Computed values

At the SCAN+rVV10 level, copper diselenide (0001) in P63/mmc, No. 194 (9.7 Å film) shows a work function Φ of 6.28 eV. At the DFT (r2SCAN) level, CaAgGa4 (110) in C2/m, No. 12 (5.1 Å film) shows a work function Φ of 3.67 eV. At the v2-sregTM level, In3Ga2Te5 (110) in I4/mmm, No. 139 (9.1 Å film) shows a work function Φ of 4.65 eV. At the DFT-PBEsol level, Ruddlesden-Popper Sr3Fe2O6 (101) in I4/mmm, No. 139 (11.2 Å film) (remark: not the ground state) shows a work function Φ of 3.44 eV. According to WC, Y3As2Bi (10-10) in P-3m1, No. 164 (14.3 Å film) has a work function Φ of 3.94 eV. At the DFT (r2SCAN) level, a neutral Pd-on-Sn antisite in a sheet of Pd5SnTe2 (32-atom cell) shows a work function Φ of 4.60 eV. At the DFT-PBEsol level, FeCo8 (100) in I4/mmm, No. 139 (11.1 Å film) shows a work function Φ of 4.51 eV. At the r²SCAN+rVV10 level, Zr5In3 (110) in Fmmm, No. 69 (10.2 Å film) shows a work function Φ of 4.23 eV. According to DFT-PBEsol, SrCa2Mg2Ga2 (11-20) in R-3m, No. 166 (7.3 Å film) has a work function Φ of 3.24 eV. At the DFT (r2SCAN) level, Zr2Ag4Zn3 (001) in Fmmm, No. 69 (20.1 Å film) shows a work function Φ of 4.57 eV. According to WC, MoMn2Ga (110) in P4/mmm, No. 123 (6.3 Å film) (remark: doubtful) has a work function Φ of 4.43 eV. At the hybrid DFT (HSE06) level, Ca3Mg2Al7 (100) in C2/m, No. 12 (13.8 Å film) shows a work function Φ of 3.39 eV. At the DFT-PBEsol level, CaLaCo4As4 (101) in P4/mmm, No. 123 (3.7 Å film) shows a work function Φ of 4.57 eV. At the DFT (r2SCAN) level, the (100) surface of CaPd2PAs in I4mm (8.4 Å film) shows a work function Φ of 4.07 eV. At the DFT-PBEsol level, Ti3Fe2Pd (110) in P4/mmm, No. 123 (8.1 Å film) shows a work function Φ of 4.36 eV. At the DFT-PBEsol level, Bi substituting for S (3-fold site) in a sheet of Sc2S3 (1 in 21) (remark: doubtful) shows a work function Φ of 5.41 eV. According to DFT-PBEsol, Ta3Nb2W5 (110) in P2/m, No. 10 (9.5 Å film) has a work function Φ of 4.06 eV. According to optB86b-vdW, TiCoSi4 (11-20) in R-3m, No. 166 (7.2 Å film) has a work function Φ of 4.72 eV. At the vdW-DF-C09 level, Y6AuSe5 (010) in C2/m, No. 12 (6.1 Å film) shows a work function Φ of 2.77 eV. According to r²SCAN+rVV10, Hf5CoZn4 (110) in P4/mmm, No. 123 (4.6 Å film) has a work function Φ of 4.22 eV. At the hybrid DFT (HSE06) level, La3GaSi (100) in P21/m, No. 11 (13.7 Å film) shows a work function Φ of 4.14 eV. According to HISS, a (0001) film of V2Ru (about 13 Å thick ({111} on the underlying cubic axes), with Ta for the outermost V) has a work function Φ of 3.44 eV. According to vdW-DF3-opt2, Sc3Ir2Cu (100) in Cmmm, No. 65 (9.1 Å film) has a work function Φ of 3.90 eV. At the hybrid DFT (HSE06) level, HfZrAg (110) in P4/mmm, No. 123 (9.0 Å film) shows a work function Φ of 3.83 eV.